{"compound": "Ni3PdCr2P3", "space_group": "Amm2, no. 38", "method": "DFT (r2SCAN)", "average bond length from Cr to its 11 closest atoms [Å]": 2.621}